{"compound": "HfV6Ga6", "space_group": "Immm, orthorhombic", "method": "r2SCAN", "near-Fermi-level density of states (DOS, window half-width ≈ 0.4 eV) [states/eV per atom]": 0.792}
{"compound": "MgCd2SeTe2", "space_group": "C2", "system": "neutral Cd interstitial, 24-atom cell, from the pure elements", "method": "r2SCAN", "remark": "doubtful", "E_form [eV]": 1.80}
{"compound": "Ti2Ni", "space_group": "I4/mmm", "system": "(101) surface, 14.2 Å film", "method": "r2SCAN+rVV10", "surface energy [J/m2]": 2.68}
{"compound": "SrZnOTe(100) slab", "space_group": "Cmc2_1, orthorhombic", "system": "10.6 Å film", "method": "HSE06", "mean NN distance [Å]": 2.230, "z_max − z_min of the slab's atomic positions [Å]": 9.046, "separation of the closest pair of atoms [Å]": 1.837}
{"compound": "KNaTeBr6", "space_group": "P312", "method": "r2SCAN", "remark": "doubtful", "electron effective mass m* [m_e]": 1.52}
{"compound": "V5CrPd2", "space_group": "P-4m2, tetragonal", "method": "PBEsol", "formation energy from the elements [eV atom⁻¹]": -0.10}
{"compound": "LaSF", "space_group": "P4/nmm", "system": "P substituting for S, 1 in 8", "method": "LDA", "remark": "doubtful", "calculated largest gap near EF [eV]": 0.551, "measured": "undoped LaSF (tetragonal, PbFCl type, P4/nmm): optical gap = 3.0 eV (diffuse reflectance)"}
{"compound": "Sc2Se(100) slab", "space_group": "Pnma, orthorhombic", "system": "3.6 Å film", "method": "vdW-DF3-opt1", "work function φ [eV]": 3.66}
{"compound": "Ru5Rh(10-10) slab", "space_group": "R32, rhombohedral", "system": "4.0 Å film", "method": "vdW-DF-C09", "remark": "doubtful: it includes the strain energy of another functional's geometry", "surface energy [J/m2]": 3.84}
{"compound": "RuSbAs", "space_group": "P2_1/c, monoclinic", "method": "r2SCAN+SOC", "remark": "doubtful: it includes the strain energy of another functional's geometry", "formation energy from the elements [eV atom⁻¹]": -0.35}
{"compound": "MgPb3S4(11-20) slab", "space_group": "R-3m, rhombohedral", "system": "8.1 Å film", "method": "HSE06", "mean NN distance [Å]": 2.618, "z_max − z_min of the slab's atomic positions [Å]": 6.712, "separation of the closest pair of atoms [Å]": 2.459}
{"compound": "Ga6Ge5", "space_group": "R-3c", "system": "neutral Ga interstitial, 44-atom cell, Ga-rich", "method": "LDA", "remark": "doubtful: it includes the strain energy of another functional's geometry", "E_form [eV]": 1.28}